{"formula": "tetragonal SnO(001) deposited on rock-salt LiF(100)", "xc": "r²SCAN+rVV10 with HSE06 band edges", "valence band lineup (SnO measured from LiF) [eV]": 5.23, "conduction band lineup (SnO measured from LiF) [eV]": -6.38}
{"formula": "tetragonal Cu2S(101)/orthorhombic BaTiO3(100)", "xc": "r²SCAN+rVV10", "work of separation [J/m²]": 0.683, "closest atomic contact across the interface [Å]": 1.87, "interface dipole potential step ΔV [eV]": 2.24}
{"formula": "trigonal Ge2Sb2Te5(0001) deposited on cubic GeTe(111)", "xc": "r²SCAN+rVV10 with HSE06 band edges", "valence band lineup (Ge2Sb2Te5 measured from GeTe) [eV]": -0.420, "conduction band lineup (Ge2Sb2Te5 measured from GeTe) [eV]": -0.369}
{"formula": "Mg in Cu at 750 K", "xc": "r²SCAN", "Gibbs energy of GB segregation [eV]": -0.446, "GB segregation energy at the energetically preferred site [eV]": -0.618, "solute misfit volume [Å³]": 5.38}
{"formula": "cubic BaO(100) deposited on tetragonal CuGaSe2(101)", "xc": "r²SCAN+rVV10 with HSE06 band edges", "valence band lineup (BaO measured from CuGaSe2) [eV]": -0.175, "conduction band lineup (BaO measured from CuGaSe2) [eV]": 1.69}
{"formula": "Zn0.375Cd0.625S0.5625Se0.4375/MgS heterostructure, coherently strained to (001)-oriented GaAs", "xc": "HSE06 + spin-orbit coupling", "conduction band lineup (MgS measured from Zn0.375Cd0.625S0.5625Se0.4375) [eV]": 1.21, "valence band lineup (Zn0.375Cd0.625S0.5625Se0.4375 measured from MgS) [eV]": 1.36, "theoretical band gap Eg of Zn0.375Cd0.625S0.5625Se0.4375 [eV]": 1.96, "theoretical band gap Eg of MgS [eV]": 4.53}
{"formula": "cubic TiCoSb(110)/c-BN(110)", "xc": "r²SCAN+rVV10", "work of separation [J/m²]": 1.25, "closest atomic contact across the interface [Å]": 1.89, "interface dipole potential step ΔV [eV]": -1.27}
{"formula": "fcc Pd(100)/cubic BaO(100), coincidence cell 2", "xc": "r²SCAN+rVV10", "remark": "this method failed a lab check: work of separation", "work of separation [J/m²]": 1.22}
{"formula": "nickel gallium telluride Ni6GaTe2", "sg": "I4mm", "xc": "r²SCAN", "cell volume per atom [Å3/atom]": 14}
{"formula": "I4/mmm Gd2BiO2(101) on P-3m1 SrZn2P2(0001)", "xc": "r²SCAN+rVV10", "closest atomic contact across the interface [Å]": 2.09, "interface dipole potential step ΔV [eV]": -2.36}
{"formula": "GaSb(110)/Zn interface", "xc": "r²SCAN with HSE06 band edges", "remark": "this method failed a lab check: a barrier's change between two contacts on one III–V crystal; this method failed a lab check: a barrier's change between two nitrides or other such compounds on Si or Ge", "barrier height ΦBn [eV]": 0.456, "barrier height ΦBp [eV]": 0.0810}
{"formula": "rock-salt LiF(100)/rhombohedral IrF3(10-14)", "xc": "r²SCAN+rVV10", "work of separation [J/m²]": 1.31, "closest atomic contact across the interface [Å]": 1.79, "interface dipole potential step ΔV [eV]": -2.47}
{"formula": "δ-NbN(100)/cubic Th3P4(100)", "xc": "r²SCAN+rVV10", "closest atomic contact across the interface [Å]": 2.36, "interface dipole potential step ΔV [eV]": 0.0740}
{"formula": "trigonal SiO2(10-10) deposited on trigonal Pr2O3(01-11)", "xc": "r²SCAN+rVV10 with HSE06 band edges", "remark": "4f levels left out", "valence band lineup (SiO2 measured from Pr2O3) [eV]": -1.47, "conduction band lineup (SiO2 measured from Pr2O3) [eV]": 1.20}
{"formula": "fcc Ag(100)/rhombohedral SrCN2(01-12), coincidence cell 2", "xc": "r²SCAN+rVV10", "closest atomic contact across the interface [Å]": 2.52, "interface dipole potential step ΔV [eV]": 1.38}
{"formula": "cubic Fe(100)/rhombohedral KNdTe2(10-11), coincidence cell 2", "xc": "r²SCAN+rVV10", "closest atomic contact across the interface [Å]": 2.65, "interface dipole potential step ΔV [eV]": 0.795}
{"formula": "ZrS3/MoS2 heterobilayer", "xc": "r²SCAN+rVV10 with HSE06 band edges", "conduction band lineup (ZrS3 measured from MoS2) [eV]": -0.435}
{"formula": "Ba3Ag on HfO2", "xc": "r²SCAN", "remark": "a learned potential made the glass", "Φm of the separated electrode [eV]": 2.32}
{"formula": "fcc Ag(110) on a rhombohedral Sr2NI(10-14) substrate", "xc": "r²SCAN+rVV10 with HSE06 band edges", "remark": "this method failed a lab check: a barrier's change between two metals on one substrate", "barrier height ΦBn [eV]": 1.31, "barrier height ΦBp [eV]": 1.48}
{"formula": "CaF2(110)/Fe(110) interface", "xc": "r²SCAN+rVV10", "interface spacing [Å]": 2.35}
{"formula": "monoclinic AlGa3N4(010) [wurtzite (11-20)]/rhombohedral Sb2Te3(0001)", "xc": "r²SCAN+rVV10", "work of separation [J/m²]": 0.466, "closest atomic contact across the interface [Å]": 2.86, "interface dipole potential step ΔV [eV]": 0.622}
{"formula": "SiC(110) (F-43m)/trigonal SiO2(10-10)", "xc": "r²SCAN+rVV10", "closest atomic contact across the interface [Å]": 1.62}
{"formula": "β′-NbRu(101)/L12 HfIr3(100)", "xc": "r²SCAN+rVV10", "work of separation [J/m²]": 5.45, "closest atomic contact across the interface [Å]": 2.46, "contact potential [eV]": -0.608}
{"formula": "P63/mmc Ti(0001) on P63/mmc Al5C3N(0001)", "xc": "r²SCAN+rVV10", "closest atomic contact across the interface [Å]": 2.26, "interface dipole potential step ΔV [eV]": 1.42}
{"formula": "orthorhombic MoO3(100)/tetragonal HfO2(100)", "xc": "r²SCAN+rVV10", "work of separation [J/m²]": 0.657, "closest atomic contact across the interface [Å]": 2.23, "interface dipole potential step ΔV [eV]": 0.604}
{"formula": "MoSi2N4/BiITe heterobilayer", "xc": "r²SCAN+rVV10", "interfacial binding energy (Eb) [meV/Å^2]": 14.6, "interlayer separation [Å]": 3.54, "potential step due to the interface dipole [eV]": -0.125}
{"formula": "intermetallic Th2Al", "sg": "I4/mcm", "xc": "r²SCAN", "net magnetization [Bohr magnetons per atom]": 0.0}
{"formula": "fcc Cu(111) on a 4H-CdBr2(0001) [4H polytype] substrate", "xc": "r²SCAN+rVV10 with HSE06 band edges", "remark": "this method failed a lab check: a barrier's change between two metals on one substrate", "barrier height ΦBn [eV]": 0.247, "barrier height ΦBp [eV]": 3.64}
{"formula": "lithium niobium oxide LiNb2O5", "sg": "Cmcm", "case": "compare: mixture", "xc": "LDA against the same mixture relaxed again", "formation energy with respect to competing phases (LDA) [meV/atom]": 55}
{"formula": "fcc Ag(111) on a hexagonal Al5C3N(0001) substrate", "xc": "r²SCAN+rVV10 with HSE06 band edges", "remark": "this method failed a lab check: a barrier's change between two metals on one substrate", "barrier height ΦBn [eV]": 0.844, "barrier height ΦBp [eV]": 1.46}
{"formula": "Fm-3m Al(100) on Cmc21 Mg2PN3(100)", "xc": "r²SCAN+rVV10 with HSE06 band edges", "remark": "this method failed a lab check: a barrier's change between two metals on one substrate", "barrier height ΦBn [eV]": 2.59, "barrier height ΦBp [eV]": 2.56}
{"formula": "B1 titanium carbide", "xc": "r²SCAN", "−ΔE_rxn with solid Ni [eV per Ni atom]": 0.00, "first-step mass gain due to Ni uptake [%]": 0.0}